First-principles data

When Ru(C6H6)(chd) adsorbed on Ru/Si-terminated CsCl-type RuSi(110) (chd: 1,3-cyclohexadiene) is calculated with optB88-vdW//rev-vdW-DF2 (remark: the same calculation in rev-vdW-DF2 missed its lab check on binding energies), the harmonic free energy of adsorption at 10 Pa (200 °C) is 0.44 eV, the harmonic free energy of adsorption at 10 Pa (300 °C) is 0.71 eV and the harmonic free energy of adsorption at 10 Pa (400 °C) is 0.98 eV.

When the reaction MoO2Cl2 → MoO2Cl* + Cl* (dissociative adsorption) on bare GaN(10-10) (0.99 nm² cell) is calculated with transition-state theory on r²SCAN+rVV10 (remark: this method missed its lab check on barriers; a higher saddle may lie on the way; the saddle covers only a later part of the step; the saddle may be that of another motion), the log10 of the rate constant of crossing the barrier in s⁻¹ (from the start of the path, 100 °C) is 5.6, the log10 of the rate constant of crossing the barrier in s⁻¹ (from the start of the path, 200 °C) is 7.0, the log10 of the rate constant of crossing the barrier in s⁻¹ (from the start of the path, 300 °C) is 7.9 and the log10 of the rate constant of crossing the barrier in s⁻¹ (from the start of the path, 400 °C) is 8.6.

When a vacancy of O next to interstitial H in monoclinic ZrO2 (P21/c) (charge -2, spin 1/2, on the O site with 4 Zr at a mean 2.21 Å, about C1 symmetry, nucleus: Zr with 6 O at 2.08 to 2.27 Å, 3.44 Å from the atom with the most spin) is calculated with r²SCAN on HSE06 geometries, the net spin on the atom (in its Voronoi cell) is 0.126 electrons.

When Al substituting for Ni at the (112) antiphase boundary in cubic NiAl (Pm-3m) (rigid-body shift (1/2)[11-1]) is calculated with r2SCAN meta-GGA (remark: not checked against measurements), the segregation energy (on the site nearest the fault plane, negative if bound) is -1.069 eV.

When Zn0.67Mg0.33O (wurtzite), La content 12.5% of cation sites, compensating cation vacancies 6.25% of cation sites (0 GPa, Zn23Mg16La6O48 quasirandom supercell, single configuration) is calculated with r2SCAN meta-GGA (remark: not checked against measurements), the electromechanical coupling kt² is 9.7 %.

We ran PBEsol + Landauer transport on the bcc Mo Σ13(431)[-111] symmetric tilt GB with Al solute (substitutional (Mo replaced), solute loading 0.99 atoms per nm²) (remark: the same calculation in r2SCAN missed its lab check on pure metals' clean boundaries; may not be converged) and found that its specific resistance added to the clean boundary's is 0.077 fΩ m², its specific resistance is 0.847 fΩ m², its mean electron reflection probability is 51.0 % and its Landauer conductance per area is 0.6021 ×10¹⁵ S/m².

We ran r²SCAN+rVV10 on an unsupported 6-cation-layer slab model of the rutile (P42/mnm) TiO2 (101) surface (2×1 slab model with a 50 Å² cross section, 2 NH3 added to each of its two faces) (remark: not checked against measurements) and found that its surface stress along the cell's 9.17 Å edge (positive if tensile) is 0.01 N/m, its surface stress perpendicular to the cell's 9.17 Å edge (positive if tensile) is -0.43 N/m and its magnitude of the shear surface stress along the cell's 9.17 Å edge is 0.01 N/m.

When F⁻-mediated splitting of In(OH)F(H2O)-NHIn(OH)2(H2O) (InN model cluster) at its In–N bond under aqueous conditions (3 extra explicit H2O, [etchant] = 1 M, incoming ligand coordinates to the metal first) is calculated with ωB97M-V/SMD//B3LYP-D4 (remark: this method missed its lab check; the change with temperature is unreliable; the metal has fewer neighbors than in many solids, so may react far more easily than its film; the metal may hold too few waters; ωB97M-V's barriers on metals are below measured ones; forms with a further bridge, which can be much lower, were left out), the Gibbs energy barrier at 80 °C (largest rise from the reactants or any minimum reached first) is 65.6 kJ/mol and the log10 of the Eyring rate per bond in s⁻¹ (80 °C, 1 mol/L of etchant) is 3.2.